When O3-NaCoO2 (R-3m) (at 5 GPa) is calculated with revPBE, the effective mass of electrons is 1.17 m_e.

When BiInS2Te (Imm2) (at 1 GPa) is calculated with PBE (remark: doubtful), the effective mass of electrons is 0.70 m_e.

When ordered GaTe0.25Se0.75 (P3m1, no. 156) (at 4 GPa) is calculated with PBE+D3(BJ), the effective mass of electrons is 0.29 m_e.

When HfSi7C8 (Pm) is calculated with PBEsol (remark: doubtful), the effective mass of electrons is 0.57 m_e.

We ran PBE+U on monoclinic Li2MnO3 (+1.6% axial strain along [010] at fixed cross-section) (remark: doubtful) and found that its effective mass of electrons is 2.81 m_e.

We ran PBEsol on Tl2CsScF6 (I4/m, no. 87) (at 4 GPa) and found that its effective mass of electrons is 0.48 m_e.

When InAgHf2O6 (I-42m, no. 121) is calculated with PBE, the effective mass of electrons is 0.29 m_e.

When ordered Al0.5Ga0.5N (P3m1, no. 156) (-1.5% axial strain along [1-100] at fixed cross-section) is calculated with TASK, the effective mass of electrons is 0.25 m_e.

When Zn5Se3Te2 (Imm2) (-1% uniaxial strain along [001]) is calculated with PBE+D3(BJ), the effective mass of electrons is 0.09 m_e.

When ordered Sr3Si0.5Ge0.5O (Pmma, no. 51) (+2.4% biaxial strain in (001), no Poisson relaxation) is calculated with PBE (remark: doubtful: the gap is so narrow that the bands may be inverted), the effective mass of electrons is 0.13 m_e.

We ran RPBE on ordered W0.5Mo0.5SeTe (P3m1, no. 156) (uniaxially strained by -0.75% along [11-20]) (remark: doubtful) and found that its effective mass of electrons is 0.56 m_e.

We ran PBEsol on rock salt lithium chloride (Fm-3m, no. 225) (+2.4% biaxial strain in (110), no Poisson relaxation) and found that its effective mass of electrons is 0.46 m_e.